Formula; Symmetry; Functional; Maximum atomic magnetic moment μ_max [Bohr magnetons]; Magnetisation μ0M [T]; Magnitude of the spin polarization at the Fermi level [%]; Energy advantage of parallel spin alignment over the best alternative arrangement [meV per magnetic atom]
Mn2PtZn; I4/mmm, No. 139; r2SCAN; 3.97; 0.00; 0.0; -72.4